First-principles data

| compound | symmetry | case | functional | average volume per atom [Å³/atom] |
|---|---|---|---|---|
| ZrHfO$_{4}$ | Pmmn, #59 | -0.8% strain applied along the [100] axis | DFT (PBEsol) | 10.9 |
| Bi2AlFeO6 | Amm2 | - | MACE-MPA-0 (machine-learned potential) | 14.3 |